Simulation summary

ωB97M-V//ωB97X-D3(BJ) gives gaseous VCl (name: vanadium monochloride) a ΔE_relax (anion, neutral geometry → anion geometry) of -0.05 eV.

LAK on r²SCAN geometries predicts that an O atom (bonded to 2 Ga and 1 Zn; 2.92 Å from the defect) at an O vacancy (charge +2; the missing O was bonded to 2 In and 1 Ga; nearest metals In at 2.1 Å, In at 2.3 Å, Ga at 2.7 Å, Ga at 3.3 Å and Ga at 3.9 Å) in amorphous InGaZnO₄ with a low mass density of 4.75 g cm⁻³ (remark: such values missed their lab check; a learned potential made the glass; the sign means little, as η is near 1) has a ¹⁷O quadrupolar coupling constant C_Q of -4.53 MHz.

PBEsol (partly with r²SCAN force constants) + T-matrix and Boltzmann transport predicts that Al on Zr's site in monoclinic ZrO2 (P21/c) (charge -1, no free-carrier scattering, 1e20 defects/cm³, averaged over directions) (remark: the same calculation in r2SCAN missed its lab check on dopants that give free carriers; the defect's scattering is probably a little low; the host's anharmonic force constants fit less well than usual) has a suppression of the phonon thermal conductivity at room temperature of 11 % and a defect-induced thermal resistivity at room temperature of 12 m K/kW.

RPBE on rescaled rev-vdW-DF2 geometries gives Cu in place of one Si atom in the top plane of the Co/Si-terminated CoSi2(110) surface (remark: the same calculation in rev-vdW-DF2 missed its lab check on pure metals) a substitution energy E_sub (Cu on the Si site, elemental solid reference states) of 0.79 eV and a segregation energy ΔE_seg referenced to a like site 3.8 Å beneath the surface (negative values favour this site) of -0.55 eV.

PBE0-D3(BJ)//ωB97X-D3(BJ) gives gaseous InF2(OH) (name: difluoro(hydroxo)indium) (remark: not checked against measurements) a first vertical ionization energy of 12.16 eV, an AIE of 11.06 eV, an electron affinity at the fixed neutral geometry of 1.11 eV, an electron affinity E(optimized neutral) − E(optimized anion) of 2.07 eV and an anion VDE of 3.15 eV.

rev-vdW-DF2//r²SCAN+rVV10 gives bis(ethylcyclopentadienyl)ruthenium adsorbed on a full inhibitor layer of 1-hexyne (bound by BuCCH → C6H9* + ½ H2; 5.6 per nm²), less one molecule per cell, on TiN(100) (clean surface) (simulation cell cross-section 1.78 nm²) (remark: not checked against measurements; its electronic state is in doubt) an energy change on adsorption of the intact molecule (negative if bound) of -0.60 eV.

HSE06 on r²SCAN geometries predicts that an O atom (bonded to 1 In and 2 Zn; 3.43 Å from the defect) at an O vacancy (charge 0; the missing O was bonded to 1 In, 1 Ga and 2 Zn; nearest metals In at 1.4 Å, Zn at 1.8 Å, Zn at 2.6 Å, Ga at 3.0 Å and Ga at 3.6 Å) in a-InGaZnO (In:Ga:Zn = 3:1:2) (remark: such values missed their lab check; a learned potential made the glass) has a ¹⁷O quadrupolar coupling constant C_Q of 3.45 MHz.

optB88-vdW//rev-vdW-DF2 gives the elementary step cyclo[C(CH₃)(SiH₂)CHCHCHCH]* → C5H4Me* + SiH₂* on the silicon-terminated PtSi(011) surface (cell with b < a < c) (remark: the same calculation in rev-vdW-DF2 missed its lab check) an E_TS − E_IS, with the adsorbed reactant as initial state of 1.04 eV.

r²SCAN+rVV10 predicts that a surface In atom (bonded to 3 As; 0.7 Å below the surface's top heavy atom; one of 3 alike) of pristine In₀.₅Ga₀.₅As (110) facet (remark: the alloy is an ordered stand-in) has a distance from In to its nearest bonded As neighbour of 2.59 Å and an In-As bond length (max) of 2.60 Å.

DFT-HSE06 predicts that substitutional F (FSi) in Si-I has a zero-phonon energy for electron capture at a centre of charge +1 of 0.68 eV, a d_FC (electron capture, initial charge state +1) of 0.13 eV, an average phonon energy ⟨ħω⟩ for electron trapping at a defect of charge +1 of 40 meV, a lower bound to the Huang-Rhys S factor for electron capture at a centre in charge state +1 of 3.2, a classical barrier for nonradiative electron capture in the +1 charge state of 0.60 eV and an E_em (radiative e⁻ capture, initial charge +1) of 0.55 eV.

rev-vdW-DF2 gives COOH(ads) on Mo(110) a net QTAIM charge on the adsorbate of -1.01 e, a work-function difference between the surface with and without the adsorbate, one adsorbate per 1.12 nm² of -0.10 eV and a top harmonic vibrational frequency of the adsorbed species of 3571 1/cm.

PBEsol (partly with r²SCAN force constants) + T-matrix and Boltzmann transport predicts that a Zn-on-C substitution (ZnC) in 4H-SiC (polytype 4H, site C(h), charge state 0, 2 unpaired e⁻, avg. over directions) (remark: the same calculation in r2SCAN missed its lab check; leaves out scattering by the defect's spin or reorientation; may not be converged in the phonon mesh; from a small supercell, whose images affect the defect strongly; sensitive to a small gap between the defect's levels) has a phonon thermal conductivity at room temperature and a defect density of 1 × 10¹⁷ cm⁻³ of 419 W m⁻¹ K⁻¹, a lattice thermal conductivity at room temperature for a defect concentration of 1 × 10¹⁸ cm⁻³ of 378 W m⁻¹ K⁻¹, a κ_L at room temperature with 1 × 10¹⁹ defects/cm³ of 259 W m⁻¹ K⁻¹ and a lattice contribution to the thermal conductivity at room temperature with 1 × 10²⁰ defects per cm³ of 117 W m⁻¹ K⁻¹.

HISS gives a B–vacancy defect pair (BSi–VO) in alpha-quartz SiO₂ (P3₂21, No. 154) (net magnetization 1 μB (q = 0), 0 μB (q = -1)) (remark: the pair isn't bound at some charges) a ΔQ in the one-dimensional configuration coordinate diagram (0/-1) of 7.69 amu^½ Å and a maximum ionic displacement between the 0 and -1 charge states of 0.95 Å.

DFT-r2SCAN gives vacancy-assisted diffusion of substitutional Mg on Ru sites in hcp Ru (P6₃/mmc, No. 194) (path: the lowest for long-range travel) (remark: a rival form or path lies close; the same calculation in PBEsol missed its lab check) a lowest principal value of the migration dipole tensor, P_saddle − ⟨P_ground⟩ with the ground state averaged over its orientations (positive when it dilates the lattice) of -1.1 eV, an intermediate principal value of the saddle-point elastic dipole tensor relative to the orientation-averaged ground state (positive = expansive) of -0.7 eV and a largest eigenvalue of ΔP_ij = P_ij(saddle) − ⟨P_ij(ground state)⟩ averaged over orientations (positive for lattice expansion) of 11.9 eV.

HSE06 (partly with r²SCAN force constants) + T-matrix and Boltzmann transport predicts that a Be-on-Ga substitution (BeGa) in beta-Ga₂O₃ (tetrahedrally coordinated Ga site, q = -1, defect density 1e20 cm⁻³, at 300 K, within the relaxation time approximation, without free-carrier scattering) (remark: the same calculation in r2SCAN missed its lab check on dopants that give free carriers; the defect's scattering is probably a little low; the change in the bonds probably reaches beyond the atoms calculated) has a ν at 50% cumulative κ_L of 2.2 THz and a phonon MFP Λ at κ_cum/κ_L = 50% of 78 nm.

r²SCAN-D4//ωB97X-D3(BJ) gives the gas-phase dissociative electron attachment e⁻ + SiH2(nPr) → SiH2 + nPr⁻ (remark: not checked against measurements) a thermodynamic threshold (T = 0 K) of 2.95 eV.

r²SCAN+rVV10 gives the reaction C5H13O3Si* + H2O → C5H14O3Si + OH* at a full inhibitor layer of trimethoxy(propyl)silane (bound by Si(nPr)(OMe)3 + H* → SiC5H13O2* + CH4O; 2.0 per nm²) on amorphous TiO₂ with 4.1×10¹⁴ OH/cm² (simulation cell cross-section 1.46 nm²) (remark: one patch of a glass that a learned potential made; the reference surface relaxed to a lower form) a ΔZPE‡ relative to the separated reactants of 0.02 eV.

r²SCAN on r²SCAN+rVV10 geometries gives intact adsorbed TiBr4 on a-Al₂O₃ with OH coverage of 7.2 nm⁻² (adsorbed at a surface density of 0.90 × 10¹⁴ per cm²) (remark: one small patch, and a learned potential made the glass; the surface is metastable, as it has a lower form; partly dissociated, with a bond stretched by over 18%; a bond of the surface opens) a vacuum-level shift upon adsorption (vs. the adsorbate-free surface) of 1.17 eV.

ωB97M-V//ωB97X-D3(BJ) gives gaseous AlHBr2 (name: dibromohydridoaluminium) an Al 3p contribution to the orbital occupied by the extra electron at the optimized anion geometry of 42 %, an Al 3s contribution to the orbital occupied by the extra electron at the optimized anion geometry of 26 %, a Br 4p contribution to the orbital occupied by the extra electron at the optimized anion geometry of 17 %, a H 1s contribution to the orbital occupied by the extra electron at the optimized anion geometry of 7 %, a proportion of the additional electron's orbital in the relaxed negative ion not described by the free atoms' occupied shells of 8 % and an rms radius of the added electron's orbital at the anion equilibrium geometry of 2.1 Å.

scalar-relativistic MP2 predicts that an isolated Pd⁰–Pt⁰ atom pair (energy: CM frame, scattering: classical, potential: repulsive part, state: lowest found) (remark: not checked against measurements) has an elastic momentum-transfer cross section Q_m at 100 eV of 5.24 Å².

DFT-HSE06 predicts that an O vacancy near the interface of SiO₂ on Si₀.₇₅Ge₀.₂₅(001) at the in-plane lattice constant of Si (d = 0.7 Å from interface 2 into a-SiO₂, local coordination 2 × Si) (remark: one site in one model; this method missed its lab check) has an effective electron correlation energy, U_eff, of the defect in charge state +1 of -1.50 eV.

DFT-r2SCAN predicts that an ordered substitutional alloy with In occupying 1/4 of the Ga sites in GaN (P6₃mc, No. 186) (WZ structure, P3m1 Ga₃InN₄ cell, charge state q = 0, In substituted on whole (0001) planes, tension ∥ [0001], other σ_ij = 0) has a true axial stress σ_t under 14% tensile strain of 32.0 GPa, a true axial stress σ_t under 14.6% tensile strain of 31.9 GPa, a true axial stress σ_t under 15% tensile strain of 31.6 GPa, a true axial stress σ_t under 15.6% tensile strain of 31.3 GPa, a true axial stress σ_t under 16.2% tensile strain of 30.6 GPa and a true axial stress σ_t under 17.5% tensile strain of 26.9 GPa.

LAK on r²SCAN geometries predicts that an O atom (bonded to 2 In and 1 Ga; 2.72 Å from the defect) at interstitial H (charge -1; as H on metal; nearest metals Zn at 1.9 Å, In at 2.0 Å, In at 2.2 Å, Zn at 3.2 Å and Ga at 3.3 Å) in a-InGaZnO (In:Ga:Zn = 5:1:6) (remark: such values missed their lab check; a learned potential made the glass; usually not the lowest form at this charge) has a ¹⁷O quadrupolar coupling constant C_Q of 4.80 MHz.

RPBE//rev-vdW-DF2 predicts that the reaction Mo((CH3)3CN)2(HN(CH3)2)(N(CH3)2)(NH)* → Mo((CH3)3CN)2(N(CH3)2)(NH)* + HN(CH3)2* on Mo/N-terminated β-Mo2N(001) (remark: this method puts whole depositions too far uphill; the program warned about an electronic state) has a reaction energy with each species adsorbed separately of -1.96 eV.